Computed values

DFT-r2SCAN run on BAs in F-43m, Fe on B's site at the coherent twin boundary on (111), a rotation twin, charge 0 finished: magnetic moment of Fe at the site nearest the fault plane = 1.01 μ_B, magnetic moment of Fe far from the fault = 1.00 μ_B
DFT-PBEsol run on Al substituting for Si at the coincidence interface of tetragonal MoSi₂(110) with O-terminated α-quartz SiO₂(0001), one solute atom per 1.59 nm², matched at 9:7 surface cells, rotated by 19°, SiO2 strained by 4.4% and 4% (remark: the same calculation in r2SCAN missed its lab check; an idealized interface, with no sites tried inside the SiO2; the partner has distorted; the conductor would break within itself first; the fracture surfaces are metastable; the bare oxygen-rich face may have a lower form) finished: change in Griffith work of interfacial separation per solute atom (Rice-Wang, negative if embrittling), solute on the MoSi₂ fracture surface = 0.61 eV
r2SCAN molecular dynamics run on WSe2, recoiling Se atom, 2H polytype, bonded to 3 W, 150-atom cell at 0 K, at r2SCAN+rVV10's lattice, kicked about 3° off the line of one of its bonds, away from that neighbour, 98° from pointing at a bonded neighbour, 133° from the c axis, on a line that passes 2.3 Å from the Se atom 3.0 Å ahead, one trajectory after a recoil of 10.9 eV finished: PKA kinetic energy at t = 695.54 fs = 0.06 eV, PKA kinetic energy at t = 1040.54 fs = 0.06 eV
HSE06 at r2SCAN's lattice run on HfO₂ in Pca2₁, vacancy-hydrogen pair (V_O–Hᵢ), charge -1, at a 4-fold site of O, C1 symmetry, local vibrational mode: the 3rd highest of 3 finished: harmonic vibrational wavenumber = 1033 cm-1
RPBE//rev-vdW-DF2 run on Al(CH₃)₃Cl* dissociation into Al(CH₃)₂Cl* and CH₃* on Ni(111) (remark: a bond is so stretched that an adsorbate may be little more than its pieces; only an estimate, as no saddle converged) finished: activation energy from the adsorbed reactant = 0.10 eV
PBE0-D3(BJ)/SMD//B3LYP-D4 run on aqueous cleavage of the Si-Si bond of SiH(OSiH3)(SiH3)-SiH3 (a cluster model of silicon's native oxide) by water (helped by H3PO4), 3 further explicit waters, etchant at 1 mol/L, associative path (remark: this method missed its lab check) finished: largest free energy barrier at 25 °C measured from the reactants or any preceding minimum = 122.2 kJ/mol, log₁₀(k_TST/s⁻¹) per bond (25 °C, [etchant] = 1 M) = -8.6
DFT-r2SCAN run on MoSi₂ in I4/mmm, cleavage along a (001) plane doped with O at Si sites, C11b structure, 2.44 O per nm² or 1 per 4 primitive cells of the plane, neutral cell, cut between atomic planes 1.33 Å apart, with Si outermost on both sides (remark: not checked against measurements) finished: change in the work of rigid separation from the pure host value, per oxygen atom = -2.21 eV, ideal cleavage strength (rigid separation) = 29.9 GPa, relative change in maximum cleavage stress compared with the pristine crystal = -15.4 %
r2SCAN+rVV10 run on 4H-SiC(0001̄) with one H per top C atom, after an uptake of 2.0 HCl nm⁻², 0.98 nm² cell (remark: a rebuilt layer, which a real surface needn't reach; on the hexagonally stacked one of this polytype's two terraces) finished: ⟨q_Bader⟩, added Cl, CN_Si = 1 = -0.80 e, mean length of the Cl-Si bonds formed by added Cl with Si coordination number 1 = 2.113 Å
HSE06 ΔSCF run on HfO₂-covered Si(001), Si atom (bonded to 1 O at 1.77 Å, 2 Si at 2.42 to 2.43 Å and 1 Hf at 3.08 Å; 1.3 Å from the defect's centre; 0.1 Å into the Si from the interface) at an O vacancy (charge 0; 1.0 Å into the amorphous HfO2 from the interface) in a stack (remark: atoms' shifts narrowly missed their lab check; one small model of the interface; the frozen core made Si's shifts 12% too large in test molecules) finished: ΔBE (Si 2p, same atom, with defect minus without) = -0.99 eV
r2SCAN+rVV10 run on polar orthorhombic (Pca21) HfO2 with Ce on 12.5% of the cation sites, (001) film at -2% biaxial strain, one quasi-random Hf28Ce4O64 cell finished: ρ = 10.271 g/cm³, effective infrared-active mode frequency = 310 cm-1
r2SCAN with HSE06 band edges run on Dy₂O₃ in Ia3̄, gold-for-dysprosium substitution, on the 24d site with 6 O neighbours at a mean 2.28 Å, in the growth that favours it most, with chemical potentials relative to the elements of 0 eV for Au and -7.83 eV for Dy (remark: an unsure finite-size correction; the guest's 4f shell is frozen; not checked against measurements) finished: defect formation energy ΔHD,q (q = -4, EF = EV) = 18.05 eV
r2SCAN molecular dynamics run on substrate-free graphene, one impact of a neutral 25 eV F atom, incident along the normal, on a line that passes 1.10 Å from C at the top and 1.11 Å from C at the top, slab at 0 K (remark: not checked against measurements; one trajectory, not a mean) finished: kinetic energy of the transmitted F = 3.30 eV, share of its energy that the transmitted F keeps = 13.2 %, exit angle of the transmitted F (from the normal) = 13 degrees, scattering angle of the transmitted F (from its incident direction) = 13 degrees